First-principles data

Task: estimate the r²SCAN on r²SCAN+rVV10 geometries result for an unsupported 3-cation-layer Hf$_{0.5}$Zr$_{0.5}$O$_2$ (101) slab cleaved from the tetragonal P42/nmc phase (indexed on a 3.6 × 3.6 × 5.2 Å cell, Hf and Zr in alternate planes, with 4 × (O replaced by 2 F) on each face per 45 Å² cell) (remark: not checked against measurements).
Answer: energy of the crystal that it was cut from relative to the bulk monoclinic (P21/c) phase 114.1 meV per cation